r2SCAN predicts that interstitial B in TaN (space group P-62m) (another low site, B takes a site of N and pushes that atom out, B next to 1 N, host N displaced off the lattice sites, 0.29 Å from the nearest ideal N site) has a q_Bader(B) of -0.61 e and a B Bader volume of 9.0 Å^3. HSE06 on r2SCAN+rVV10 geometries gives the polar Pca2₁ phase of ZrO2 with 6.25 cat.% Ba and 12.5 cat.% Ta (fully relaxed, one Zr26Ta4Ba2O64 SQS, lowest unconstrained polarization switching pathway found for 32 f.u.) a calculated VBM–CBM gap (at the transition state) of 5.09 eV.